- O-site F dopant in a-InGaZnO4 (3 K/ps quench), at an O site originally bonded to Ga at 1.82 Å, Zn at 1.91 Å, In at 2.07 Å, Fermi level at the conduction band minimum, against ½F2 and ½O2: DFT-r2SCAN (remark: a learned potential made the glass; not checked against measurements; one site in one model) formation energy (charge +1) -0.40 eV
- O atom loss from gaseous ReO3F to form ReO2F: PBE0-D3(BJ)//ωB97X-D3(BJ) (remark: not checked against measurements) bond dissociation energy at 0 K 5.92 eV
- amorphous SiO2 with 4.1 OH per 100 Å² of surface, reaction O-[C4H12NSi]* + Ti(NMe2)4 → O-Ti(NMe2)3* + [C4H12NSi]NMe2 (Ti(NMe2)4 = tetrakis(dimethylamido)titanium) at a full inhibitor layer of bis(dimethylamino)dimethylsilane (bound by SiMe2(NMe2)2 + H* → SiC4H12N* + C2H7N; 2.1 per nm²), 1.45 nm² cell, gas at 10 Pa: transition-state theory on optB88-vdW//r2SCAN+rVV10 (remark: not checked against measurements; an unconfirmed saddle; one patch of a glass that a learned potential made; the slab has a lower form; with estimated vibrations) log10 of the rate constant of the reaction from the adsorbed state in s⁻¹ (250 °C) -10.4
- gaseous MoCl(OEt)⁻, anion of: chloro(ethoxo)molybdenum: ωB97M-V//ωB97X-D3(BJ) ground-state spin multiplicity 6
- a-Ga-Zn-O (cation ratio Ga:Zn = 1:5), O atom (neighbours Zn at 1.89 Å (which has 3 O), Zn at 1.98 Å (4 O), Zn at 2.06 Å (4 O), Zn at 2.17 Å (3 O); 3.3 Å from the defect) at an O vacancy holding one H (charge -1; as H on metal; the missing O was bonded to 4 Zn; nearest metals Zn at 1.7 Å, Zn at 2.1 Å, Zn at 2.2 Å, Zn at 2.7 Å and Ga at 3.1 Å): r2SCAN ΔSCF (remark: not checked against measurements; a learned potential made the glass; it may ionize in a larger cell; metals trap two of the electrons, and in HSE06 such forms are almost never as stable as charge +1; without the cell's charged background, about 0.2 eV higher per unit of positive charge) core-level O 1s binding-energy shift (relative to its element's mean in the defect-free film) -0.54 eV
- Ir (Fm-3m), in biaxial tension in (111), equal strains in the plane, free along its normal: DFT-r2SCAN strain energy (at 0.8% biaxial strain) 4.7 meV/atom, strain energy (at 2% biaxial strain) 27.7 meV/atom, strain energy (at 4% biaxial strain) 102.2 meV/atom, strain energy (at 6% biaxial strain) 212.5 meV/atom
- gaseous NiCl2(NHMe2), name: dichloro(dimethylamine)nickel: ωB97X-D3(BJ) zero-point energy 2.686 eV
- diamond cubic Si (Fd-3m), Zn on Si's site, charge -1, spin 1/2, about Cs symmetry, nucleus: Si with 4 Si at 2.36 Å, 5.94 Å from the atom with the most spin, mean of 2 alike: PBEsol on HSE06 geometries (remark: the isotropic part lacks core polarization) isotropic ²⁹Si hyperfine coupling a -10.3 MHz, axial ²⁹Si hyperfine coupling b (A∥ = a + 2b) -3.94 MHz
- hafnon (HfSiO4), Mg substituting for Hf (Mg_{Hf}): DD-RSH-CAM transition level above valence band (0/-2) 2.28 eV, transition level below conduction band (0/-2) 6.59 eV
- amorphous oxide with a metal composition of In:Ga:Zn = 1:1:4, O atom (bonded to 1 In and 2 Ga; 2.81 Å from the defect) at interstitial H (charge -1; as H on metal; nearest metals Zn at 1.6 Å, Zn at 1.7 Å, Zn at 2.9 Å, Ga at 3.2 Å and In at 3.5 Å): HSE06 on r2SCAN geometries (remark: such values missed their lab check; a learned potential made the glass; usually not the lowest form at this charge; includes a lasting rearrangement of the glass) quadrupole coupling C_Q of ¹⁷O 5.00 MHz
- beta-Si3N4 (#176), B in an interstitial position (B_{i}), in the growth that favours it most, with chemical potentials relative to the elements of -0.51 eV for B: r2SCAN with HSE06 band edges (remark: a lower state may be missing; the guest may have taken a host atom's site; not checked against measurements) formation energy with Fermi level at valence band top (charge +1) 2.96 eV, formation energy with Fermi level at valence band top (charge 0) 6.41 eV, formation energy with Fermi level in mid gap 5.84 eV
- 3C-GaP, O in an interstitial position (O_{i}), neutral, 1e20 defects/cm³: PBEsol (partly with r2SCAN force constants) + T-matrix and Boltzmann transport (remark: the same calculation in r2SCAN missed its lab check; rough, as an atom is too loosely held to be harmonic) mean phonon-defect scattering rate from the force-constant change alone (0.5 THz) 0.028 ns⁻¹, mean phonon-defect scattering rate from the force-constant change alone (1 THz) 8.4 ns⁻¹, mean phonon-defect scattering rate from the force-constant change alone (1.5 THz) 2.3 ns⁻¹, mean phonon-defect scattering rate from the force-constant change alone (2 THz) 11 ns⁻¹, mean phonon-defect scattering rate from the force-constant change alone (3 THz) 39 ns⁻¹
- amorphous HfO2 with 6.7 OH per 100 Å² of surface, reaction O-[C5H13O2Si]* + Hf(NEtMe)4 → O-Hf(NEtMe)3* + [C5H13O2Si]NEtMe* (Hf(NEtMe)4 = tetrakis(ethylmethylamido)hafnium) at a full inhibitor layer of trimethoxy(propyl)silane (bound by Si(nPr)(OMe)3 + H* → SiC5H13O2* + CH4O; 2.5 per nm²), less one molecule per cell,, 1.19 nm² cell, gas at 10 Pa: transition-state theory on HSE06-D3(BJ)//r2SCAN+rVV10 (remark: not checked against measurements; an unconfirmed saddle; crowded by its periodic images; one patch of a glass that a learned potential made; with estimated vibrations) log10 of the rate constant of the reaction from the adsorbed state in s⁻¹ (250 °C) -8.1
- α-Al2O3(0001), hydroxylated, 15.3 bridging OH groups/nm², reaction O-H* + HfBr4 → O-HfBr3* + HBr (first ligand exchange), 1.37 nm² cell: HSE06-D3(BJ)//r2SCAN+rVV10 (remark: r2SCAN+rVV10 missed its lab check on barriers; a lower path may exist) activation barrier (from the adsorbed state) 1.63 eV, transition-state energy (relative to the separated reactants) -1.52 eV, reverse barrier (from the adsorbed products) 0.97 eV
- dissociative electron attachment to gas-phase AsI2 yielding I⁻ and AsI: r2SCAN-D4//ωB97X-D3(BJ) (remark: not checked against measurements) thermochemical threshold energy at 0 K -0.95 eV
- wurtzite GaN alloyed with B at 25% of the cation sites, stress-free, one quasi-random Ga36B12N48 cell, lowest unconstrained path found for polarization reversal in 48 formula units: r2SCAN+rVV10 volume per cation site (at the transition state) 20.41 Å³, c/a ratio (at the transition state) 1.693, calculated band gap (at the transition state) 2.87 eV